DFT results

DFT (PBEsol) predicts that tetragonal Cd4Se5Zn in I-4, no. 82 (-3.6% biaxial strain in the (001) plane, other dimensions held) has an effective mass of electrons of 0.07 m0.
r2SCAN meta-GGA gives cubic Fe4ReV in F-43m, no. 216 a bulk modulus B of 179 GPa.